According to HSE06 on r²SCAN+rVV10 geometries, Fe-doped monoclinic HfO₂ (P21/c) with Fe on 12.5% of cation sites and charge-compensating vacancies on 3.12% of O sites (fully relaxed Hf₂₈Fe₄O₆₂ supercell, one special quasi-random structure) (remark: not checked against measurements) has an energy relative to the polar Pca21 phase of -67.5 meV per formula unit. According to transition-state theory with Eckart tunneling on r²SCAN-D4//ωB97X-D3(BJ), the gas-phase abstraction Ta((CH3)3CN)(N(CH3)2)3 + H → Ta((CH3)3CN)(CH3NCH2)(N(CH3)2)2 + H2 (remark: not checked against measurements) has a log10 of the rate constant in cm³ molecule⁻¹ s⁻¹ (100 °C, high-pressure limit) of -8.8, a log10 of the rate constant in cm³ molecule⁻¹ s⁻¹ (200 °C, high-pressure limit) of -8.9, a log10 of the rate constant in cm³ molecule⁻¹ s⁻¹ (300 °C, high-pressure limit) of -9.0 and a log10 of the rate constant in cm³ molecule⁻¹ s⁻¹ (400 °C, high-pressure limit) of -9.1. According to CCSD(T)//PBE0-D3(BJ), the gas-phase reaction OCHNCO → NHCO + CO (remark: the same calculation in ωB97M-V missed its lab check on main-group barriers) has an activation enthalpy at 298 K (one step) of 227.1 kJ/mol. At the rev-vdW-DF2//r²SCAN+rVV10 level, the removal of one surface atom as H2O(g) on fluorinated wz-ZnO(0001) (5.6 μ-F/nm²) + 1.8 adsorbed HF/nm² (1.08 nm² surface cell) (remark: not checked against measurements; a rebuilt layer, which a real surface needn't reach; an upper bound; the polar slab has an unscreened field) shows a removal energy (at the easiest site found, with any ligands taken from the surface) of 1.93 eV.